HSE06 on r²SCAN geometries run on amorphous In-Zn oxide (In:Zn = 1:3), O atom (bonded to 1 In and 3 Zn; to 1 In and 2 Zn without the defect; 2.84 Å from the defect) at an O vacancy holding two H (charge +2; as one H on metal and a hydroxyl; the missing O was bonded to 1 In and 3 Zn; nearest metals Zn at 2.0 Å, Zn at 2.3 Å, Zn at 2.4 Å, In at 2.4 Å and Zn at 3.2 Å) (remark: such values missed their lab check; a learned potential made the glass) finished: quadrupole coupling C_Q of ¹⁷O = 3.53 MHz
r²SCAN with semicore states run on amorphous phase of In-Ga-Zn-O with 1:2:1 cation stoichiometry, O atom (bonded to 1 In and 2 Ga at 1.83 to 2.13 Å), defect-free quenched configuration #3 (remark: such values missed their lab check; a learned potential made the glass) finished: quadrupole coupling C_Q of ¹⁷O = 3.45 MHz
LAK on r²SCAN geometries run on amorphous InGaZnO4 (cooled at 3 K/ps), O atom (of a hydroxyl; neighbours In at 2.12 Å (which has 6 O), In at 2.14 Å (6 O); H at 0.980 Å; 0.98 Å from the defect) at interstitial H (charge +1; as a hydroxyl; nearest metals Ga at 2.5 Å, Ga at 2.5 Å, In at 2.7 Å, In at 2.7 Å and In at 3.0 Å) (remark: such values missed their lab check; a learned potential made the glass) finished: quadrupole coupling C_Q of ¹⁷O = -6.21 MHz, field-gradient asymmetry η = 0.72
DFT (r2SCAN) run on In₂O₃ (amorphous), O atom (bonded to 4 In at 2.17 to 2.22 Å), defect-free quenched configuration #4 (remark: such values missed their lab check; a learned potential made the glass) finished: quadrupole coupling C_Q of ¹⁷O = -2.08 MHz, field-gradient asymmetry η = 0.65
LAK on r²SCAN geometries run on amorphous phase of In-Ga-Zn-O with 2:1:1 cation stoichiometry, O atom (bonded to 2 In, 1 Ga and 1 Zn at 2.02 to 2.22 Å), defect-free quenched configuration #4 (remark: such values missed their lab check; a learned potential made the glass) finished: quadrupole coupling C_Q of ¹⁷O = -1.02 MHz
LAK on r²SCAN geometries run on amorphous phase of In-Ga-Zn-O with 1:1:2 cation stoichiometry, O atom (bonded to 1 Ga and 2 Zn; 3.55 Å from the defect) at an O vacancy holding one H (charge +1; as H on metal; the missing O was bonded to 2 Ga and 1 Zn; nearest metals Ga at 1.8 Å, Ga at 2.1 Å, Ga at 3.2 Å, Zn at 3.4 Å and Zn at 3.4 Å) (remark: such values missed their lab check; a learned potential made the glass; includes a lasting rearrangement of the glass) finished: quadrupole coupling C_Q of ¹⁷O = 4.89 MHz
HSE06 on r²SCAN geometries run on amorphous Ga2O3, O atom (bonded to 3 Ga; 2.39 Å from the defect) at an O vacancy holding one H (charge -1; as H on metal; the missing O was bonded to 3 Ga; nearest metals Ga at 1.1 Å, Ga at 1.6 Å, Ga at 2.5 Å, Ga at 3.1 Å and Ga at 3.4 Å) (remark: such values missed their lab check; a learned potential made the glass; metals trap two of the electrons, and in HSE06 such forms are almost never as stable as charge +1) finished: quadrupole coupling C_Q of ¹⁷O = 6.80 MHz
LAK on r²SCAN geometries run on amorphous phase of In-Ga-Zn-O with 3:2:1 cation stoichiometry, O atom (bonded to 1 In, 1 Ga and 1 Zn; 3.63 Å from the defect) at an O vacancy holding one H (charge -1; as H on metal; the missing O was bonded to 2 In and 1 Zn; nearest metals In at 2.0 Å, Zn at 2.3 Å, In at 2.5 Å, Ga at 2.8 Å and Ga at 3.4 Å) (remark: such values missed their lab check; a learned potential made the glass; it may ionize in a larger cell; metals trap two of the electrons, and in HSE06 such forms are almost never as stable as charge +1; the sign means little, as η is near 1) finished: quadrupole coupling C_Q of ¹⁷O = 3.12 MHz
HSE06 on r²SCAN geometries run on amorphous In-Zn oxide (In:Zn = 1:1), O atom (bonded to 3 In and 1 Zn at 1.99 to 2.27 Å), defect-free, quenched sample 2 (remark: such values missed their lab check; a learned potential made the glass) finished: quadrupole coupling C_Q of ¹⁷O = -1.00 MHz
DFT (r2SCAN) run on amorphous phase of In-Ga-Zn-O with 5:1:6 cation stoichiometry, O atom (bonded to 3 In and 1 Zn; to 2 In and 2 Zn without the defect; 2.70 Å from the defect) at interstitial H (charge -1; as a hydroxyl; nearest metals Zn at 2.3 Å, Zn at 2.4 Å, In at 2.7 Å, In at 2.7 Å and In at 3.1 Å) (remark: such values missed their lab check; a learned potential made the glass; metals trap two of the electrons, and in HSE06 such forms are almost never as stable as charge +1; includes a lasting rearrangement of the glass) finished: quadrupole coupling C_Q of ¹⁷O = 2.06 MHz, field-gradient asymmetry η = 0.81
DFT (r2SCAN) run on amorphous phase of In-Ga-Zn-O with 1:3:2 cation stoichiometry, O atom (bonded to 1 In and 2 Ga; 2.54 Å from the defect) at an O vacancy holding one H (charge -1; as H on metal; the missing O was bonded to 1 In and 2 Ga; nearest metals Ga at 1.5 Å, Ga at 1.7 Å, In at 2.7 Å, Zn at 3.1 Å and In at 3.5 Å) (remark: such values missed their lab check; a learned potential made the glass; metals trap two of the electrons, and in HSE06 such forms are almost never as stable as charge +1) finished: quadrupole coupling C_Q of ¹⁷O = 4.95 MHz, field-gradient asymmetry η = 0.34
r²SCAN with semicore states run on amorphous phase of In-Ga-Zn-O with 3:1:2 cation stoichiometry, O atom (bonded to 2 In and 1 Ga at 1.81 to 2.14 Å), defect-free quenched configuration #6 (remark: such values missed their lab check; a learned potential made the glass) finished: quadrupole coupling C_Q of ¹⁷O = 5.23 MHz